Simulation summary

Task: estimate the r2SCAN+D3(BJ) result for PdNb2S6 (#12) (+2% [010] uniaxial strain).
Answer: electronic DOS in a window of about ±0.2 eV centered on the Fermi energy 0.103 states/eV per atom, energy difference ΔE with respect to the unstrained lattice 4.031 meV atom⁻¹ and uniaxial tensile stress (negative in compression) 3.501 GPa

Task: estimate the HSE06 result for CuAuBi2Te6 (#8) (+0.8% [001] uniaxial strain).
Answer: calculated bandgap 0.6 eV

Task: estimate the optB88-vdW result for WFe5 (P-62m) (remark: doubtful: it includes the strain energy of another functional's geometry).
Answer: enthalpy of formation 0.0 eV/atom

Task: estimate the HSE06+D3 result for SO2Cl2 (Fdd2) (at 1 GPa).
Answer: largest O–ligand distance in the first coordination shell 1.408 angstrom and ΔV/V -9.023 %